r2SCAN predicts that a two-dimensional structure of BiSbTe<sub>2</sub>Se has an average electron effective mass of 0.12 m0.